DFT results

4H-SiC (P63mc), P on C's site next to vanadium (V, which isn't a vacancy) on Si's site, 4H polytype, charge +1, Cs but nearly C3v symmetry, atom: the defect's P, with 3 Si and 1 V as neighbours by DFT-r2SCAN => Einstein wavenumber ν̃_E in the stiffest direction with the remaining atoms held fixed 452 1/cm, Einstein-oscillator wavenumber ν̃_E for one atom vibrating along its second-stiffest axis in an otherwise rigid lattice 448 1/cm, single-atom vibrational frequency in the softest direction with all other atoms frozen 434 1/cm